DFT results

According to HSE06@PBE, BaZrO$_2$Cl$_2$ (space group P4mm) (pressurized to 4 GPa) has a calculated band gap of 3.86 eV.

At the AM05 level, Zr$_3$GeO$_8$ (space group I$\bar{4}$2m) shows a calculated band gap of 4.01 eV.

At the DFT-r2SCAN level, BaSrNiWO$_6$ (space group F$\bar{4}$3m) (+1.6% uniaxial deformation along [001]) shows a calculated band gap of 2.34 eV.

According to DFT-PBEsol, Y2InN3 (space group C2/m) has a calculated band gap of 1.51 eV.

At the DFT-HSE06 level, Sr$_2$PbRuO$_6$ (space group P4/mmm) shows a calculated band gap of 0.00 eV.

According to HSE06@PBE, LuGaO$_3$ (space group P6$_3$/mmc) has a calculated band gap of 4.02 eV.

Experiment gives BaO (Fm-3m) a band gap of 4.0 eV (rocksalt). At the HSE06@PBE level, rock-salt BaO shows a calculated band gap of 3.52 eV.

According to HSE06@PBE, SnZnO$_2$ (space group P4mm) has a calculated band gap of 2.19 eV.

According to AM05, Cd$_8$S$_7$Se (space group P3m1) has a calculated band gap of 0.68 eV.

According to DFT-PBEsol, YLuTa$_2$O$_8$ (space group C2) (under uniaxial strain of +3% in the [010] direction, other dimensions fixed) has a calculated band gap of 3.93 eV.

At the revPBE level, AgCu2Au (space group P3m1) (+2.4% biaxial strain in the (10-10) plane) shows a calculated band gap of 0.00 eV.

According to PBE+D3(BJ), ZnSiN$_2$ (space group R3m) (pressurized to 15 GPa) has a calculated band gap of 0.89 eV.